DFT (PBEsol) predicts that the (100) surface of Ga5As2Sb3 [Imm2] (4.2 Å film) has an EA of 3.9 eV.
HSE03 predicts that P substituting for Si (site 4 of 5) in Ge7Si5 [P3m1] (1 in 15) (remark: doubtful: the step to a band edge, which was taken from another method's bands, may not hold here) has a calculated energy gap between occupied and unoccupied states of 0.000 eV.
DFT-LDA predicts that a neutral Si vacancy in orthorhombic ordered Si₀.₅Ge₀.₅O₂ [Pnc2, no. 30] (cell size N_atoms = 24) has a net spin magnetic moment per cell of 4 μB and a maximum local spin moment of 0.365 μB.
PET-OMat-S (machine-learned potential) predicts that wurtzite InAs (112̄0) [P6₃mc, no. 186] (thickness t = 8.6 Å) has an E_surf of 0.4 J m⁻². Experiment gives InAs (F-43m) a surface energy of 0.43 J/m² (single crystal, (110) face, indentation).
DFT (PBE) gives the (110) surface of Ag [Fm-3m] (10.0 Å film) an electronic density of states at the Fermi level N(EF) of 0.263 states/eV per atom.
RPBE gives C substituting for As (site 1 of 4) in GaAl5As6 [Pmm2] (1 in 12) a calculated largest gap near EF of 1.236 eV and a calculated energy gap between occupied and unoccupied states of 0.000 eV.
DFT (PBE) gives orthorhombic Nb₃CN₂ (001) [Immm, no. 71] (thickness t = 4.7 Å) a work function φ of 3.6 eV.
HSE06@PBE gives tetragonal ordered Al₀.₅Ga₀.₅As (100) [P4̄m2, no. 115] (thickness t = 18.3 Å) an EA of 3.9 eV.